When N migration by the interstitial mechanism in CoSi (P213) is calculated with PBEsol on rescaled r2SCAN geometries (remark: not checked against measurements), the migration barrier for diffusion in three dimensions (without zero-point energy) is 0.86 eV and the migration barrier for diffusion in three dimensions (with zero-point energy from r2SCAN) is 0.81 eV.

When migration of the O interstitial in Mo2C (Pbcn, orthorhombic) is calculated with r2SCAN meta-GGA (remark: not checked against measurements; the lowest interstitial has a host atom off its site, which may take a high barrier to reach; in the undisturbed crystal it would dissolve less, bind to vacancies more strongly and perhaps move faster; reaching this path from the most stable site may cost more), the migration barrier for diffusion in three dimensions (without zero-point energy) is 2.05 eV and the migration barrier for diffusion in three dimensions (with zero-point energy) is 2.00 eV.

When migration of the Ar interstitial in TiSi (Pnma, orthorhombic) is calculated with RPBE on rescaled r2SCAN geometries (remark: not checked against measurements; the small cell strains the interstitial, raising its energy; the small cell strains the saddle, raising its energy; the barrier for three-dimensional diffusion is at rougher settings; one hop wasn't confirmed by a DFT saddle, so a barrier may be higher), the migration barrier for diffusion in three dimensions (without zero-point energy) is 1.96 eV and the migration barrier for diffusion in three dimensions (with zero-point energy from r2SCAN) is 1.95 eV.

We ran r2SCAN meta-GGA on migration of the B interstitial in V (Im-3m, cubic) (remark: this method missed its lab check on diffusivities; run without spin, though r2SCAN would give the crystal moments) and found that its migration barrier for diffusion in three dimensions (without zero-point energy) is 0.55 eV and its migration barrier for diffusion in three dimensions (with zero-point energy) is 0.51 eV.

We ran PBEsol on rescaled r2SCAN geometries on migration of the Br interstitial in IrSi (Pnma, orthorhombic) (at rest Br takes a site of Si and pushes that atom out) (remark: not checked against measurements; the lowest interstitial has a host atom off its site, which may take a high barrier to reach; the small cell strains the interstitial, raising its energy; the small cell strains the saddle, raising its energy) and found that its migration barrier for diffusion in three dimensions (without zero-point energy) is 1.69 eV and its migration barrier for diffusion in three dimensions (with zero-point energy from r2SCAN) is 1.69 eV.

When O migration by the interstitial mechanism in ZrB2 (P6/mmm) is calculated with r2SCAN meta-GGA (remark: not checked against measurements), the migration barrier for diffusion in three dimensions (without zero-point energy) is 1.20 eV and the migration barrier for diffusion in three dimensions (with zero-point energy) is 1.17 eV.

When F migration by the interstitial mechanism in Pd (Fm-3m) is calculated with r2SCAN+rVV10 on rescaled r2SCAN geometries (remark: not checked against measurements; run without spin, though r2SCAN would give the crystal moments), the migration barrier for diffusion in three dimensions (without zero-point energy) is 0.25 eV and the migration barrier for diffusion in three dimensions (with zero-point energy from r2SCAN) is 0.24 eV.

We ran RPBE on rescaled r2SCAN geometries on migration of the O interstitial in NbC (Fm-3m, cubic) (at rest O takes a site of C and pushes that atom out) (remark: not checked against measurements; reaching this path from the most stable site may cost more) and found that its migration barrier for diffusion in three dimensions (without zero-point energy) is 1.39 eV and its migration barrier for diffusion in three dimensions (with zero-point energy from r2SCAN) is 1.41 eV.

When migration of the S interstitial in Ni2Si (Pnma, orthorhombic) is calculated with r2SCAN+rVV10 on rescaled r2SCAN geometries (remark: not checked against measurements; the small cell strains the interstitial, raising its energy; the small cell strains the saddle, raising its energy; an unconverged hop may be higher), the migration barrier for diffusion in three dimensions (without zero-point energy) is 0.58 eV and the migration barrier for diffusion in three dimensions (with zero-point energy from r2SCAN) is 0.57 eV.

We ran PBEsol on rescaled r2SCAN geometries on migration of the I interstitial in TiSi2 (Cmcm, orthorhombic) (at rest I takes a site of Si and pushes that atom out) (remark: not checked against measurements; the lowest interstitial has a host atom off its site, which may take a high barrier to reach; the small cell strains the interstitial, raising its energy; the small cell strains the saddle, raising its energy; a lower path may have been missed; reaching this path from the most stable site may cost more) and found that its migration barrier for diffusion in three dimensions (without zero-point energy) is 3.03 eV and its migration barrier for diffusion in three dimensions (with zero-point energy from r2SCAN) is 3.02 eV.

We ran PBEsol on rescaled r2SCAN geometries on migration of the P interstitial in NiSi (Pnma, orthorhombic) (at rest P takes a site of Si and pushes that atom out) (remark: not checked against measurements; the lowest interstitial has a host atom off its site, which may take a high barrier to reach; in the undisturbed crystal it would dissolve less, bind to vacancies much more strongly and perhaps move faster; reaching this path from the most stable site may cost more) and found that its migration barrier for diffusion in three dimensions (without zero-point energy) is 1.78 eV and its migration barrier for diffusion in three dimensions (with zero-point energy from r2SCAN) is 1.76 eV.

We ran r2SCAN+rVV10 on rescaled r2SCAN geometries on migration of the B interstitial in WN (Pm-3m, cubic) (remark: not checked against measurements; a lower path may have been missed) and found that its migration barrier for diffusion in three dimensions (without zero-point energy) is 5.58 eV and its migration barrier for diffusion in three dimensions (with zero-point energy from r2SCAN) is 5.54 eV.